bcc W Σ5 (210)[001] symmetrical tilt grain boundary with Ag impurity, one solute atom per 0.90 nm²
functional: RPBE
remark: the same calculation in r2SCAN missed its lab check
E_seg at the most favorable segregation site, relative to a substitutional site in bulk W (negative if bound): -1.40 eV